Simulation summary

Calculations on the gas-phase reaction HfCp2Me2 + HF → HfCp2MeF + CH4 with r2SCAN-D4//PBE0-D3(BJ) (remark: not checked against measurements; the reactants first form a complex; the barrier from the reactants' complex may be much higher) yield a single-step enthalpy barrier at 298 K from separated reactants of -10.2 kJ mol⁻¹.
Calculations on the abstraction TiF<sub>4</sub>(g) + SiCl<sub>3</sub>(g) → TiF<sub>3</sub>(g) + SiCl<sub>3</sub>F(g) with ωB97M-V//ωB97X-D3(BJ) (remark: this method missed its lab check on activation energies) yield an enthalpy of activation at 298 K (doublet pathway, from separated reactants) of 32.5 kJ mol⁻¹.